Calculated properties

Compound, Symmetry, Case, Functional, Enthalpy difference with respect to the R-3 structure [meV per atom]
monoclinic Sr2SbTaO6, #12, external pressure of 6 GPa, PET-OMAD-S (machine-learned potential), -2.690